crystal & space group & case & theory & volume [Å3/atom] \\
\hline
W$_{3}$VS$_{6}$Se$_{2}$ & P3m1 & at 4 GPa & rVV10 & 17.9 \\
W$_{3}$Au & Pm-3n & - & HSE06 & 15.9 \\